| Formula | Case | Method | Remark | per-cell infrared absorption intensity for light polarized normal to the surface [km/mol] |
|---|---|---|---|---|
| amorphous SiO2 with a surface OH density of 4.1 nm⁻² | band of the bend of OH bonded to Si (mixed with the antisymmetric Si-O stretch of OH bonded to Si; motion of the slab's own bonds; the 2nd highest in wavenumber of 4 such; one mode per cell) at the reacting site before the step O-H* + HfCl4 → O-HfCl3* + HCl, in-plane cell area of 1.5 nm² | DFT-PBEsol | not checked against measurements; one small patch, and a learned potential made the glass | 4.0 |